DFT results

compound & symmetry & method & remark & electron effective mass [m_e] \\
\hline
tetragonal RbKNaReO$_{4}$ & I$\bar{4}$, #82 & SCAN+rVV10 & - & 1.79 \\
Ba2PoMnO6 & Fm-3m & r2SCAN & not the ground state; doubtful & 0.31 \\
trigonal LaHfSbO$_{6}$ & P312, #149 & TM & - & 0.50 \\
monoclinic Gd$_{3}$YSc$_{4}$O$_{12}$ & Pm, #6 & HSE06 & - & 1.59 \\
Te2Se & P63mc & LDA (VWN) & - & 0.09 \\
In2V2O7 & C2/m & r2SCAN & - & 0.84 \\
rhombohedral Au$_{3}$TaSe$_{3}$S & R3m, #160 & PBEsol & - & 0.18 \\
rhombohedral MgPb$_{3}$S$_{4}$ & R$\bar{3}$m, #166 & r²SCAN+rVV10+SOC & doubtful: the gap is so narrow that the bands may be inverted & 0.31 \\